| Compound | Space group | Functional | Calculated minimum direct band gap [eV] |
|---|---|---|---|
| InGaAl2Sb4 | P-4m2, tetragonal | HSE | 1.197 |